r2SCAN ΔSCF on r2SCAN+rVV10 geometries run on bare NiAl(110) surface, surface Ni atom (bonded to 6 Al and 4 Ni, and to Br of the adsorbate; 0.2 Å below the adsorbate-free surface's top heavy atom; one of 2 alike) beside reacted HBr (split into Br (on Al and Ni) and H (on Ni)), 1.08 nm⁻² coverage (remark: its lab check passed, but had no case like this; other products may be lower) finished: nickel 2p3/2 electron binding energy below the Fermi level after calibration against a single experimental peak = 852.51 eV, EB(Ni 2p3/2) − EB(substrate Ni 2p3/2) = -0.36 eV, initial-state Ni 2p3/2 chemical shift referenced to the substrate signal = -0.32 eV, final-state component of the Ni 2p3/2 CLS (referenced to the substrate line) = -0.04 eV
r2SCAN ΔSCF on r2SCAN+rVV10 geometries run on clean NiSi(010) surface (indexed in Pnma with b as the shortest axis), surface Ni atom (bonded to 5 Si, and to Al of the adsorbate; 0.1 Å below the adsorbate-free surface's top heavy atom) beside reacted AlEt3 (split into C4H10Al (on Ni) and C2H5 (on Si)), 0.89 nm⁻² coverage (remark: its lab check passed, but had no case like this; the thin slab distorts; the surface is metastable, as it has a lower form; its calibration, in a metal, may not carry over; other products may be lower) finished: nickel 2p3/2 electron binding energy below the Fermi level after calibration against a single experimental peak = 853.19 eV